With r2SCAN+rVV10, we obtain for the reaction OH* + Hacac → acac* + H2O (Hacac = acetylacetone (enol)) on amorphous Al2O3 with 7.2×10¹⁴ OH/cm² (surface cell area 1.11 nm²) (remark: one patch of a glass that a learned potential made; the slab has a lower form) a Bader charge of the reacting Al atom at the transition state of 2.59 e and a Bader charge of the reacting H atom at the transition state of 0.67 e.